compound; space group; functional; result
PtCuAl; F-43m; DFT (LDA); lowest zone-center optical phonon frequency (negative if imaginary) 193.0 cm-1
Sr2V2Ir4Ge3; Cmcm; DFT-PBE; mean atomic volume 20.3 A^3/atom